PET-OMAD-S (machine-learned potential) gives Ti5Mo3 [Pmm2] (remark: doubtful: the cell is unstable against strain in DFT) a bulk modulus of 134 GPa. r2SCAN meta-GGA predicts that Au8Ag3In2 [Cmmm] has a bulk modulus of 107 GPa.